Within GW (G₀W₀@PBE), B2NP [Cmm2] is found to have a calculated minimum vertical band gap of 2.009 eV.
Within revTPSS, B3NP2 [P3m1] is found to have a calculated minimum vertical band gap of 0.509 eV.
Al3B5N8 [Pmm2] (under 3 GPa) was studied in HSE06@PBE, where its calculated minimum vertical band gap equals 4.946 eV.
Within GW (G₀W₀@LDA), SnPtS4 [P3m1] is found to have a calculated minimum vertical band gap of 2.089 eV.
ZnCl2 [R-3m] was studied in GW (G₀W₀@PBEsol), where its calculated minimum vertical band gap equals 6.314 eV.
Within HSE06, CsH2PO4 [P21] (under biaxial strain of -1.6% in the (001) plane) is found to have a calculated minimum vertical band gap of 7.329 eV.
InZnSiN3 [Cc] was studied in r2SCAN, where its calculated minimum vertical band gap equals 2.330 eV.
MgCdSn2O6 [R3] (under 16 GPa) was studied in HSEsol, where its calculated minimum vertical band gap equals 3.668 eV.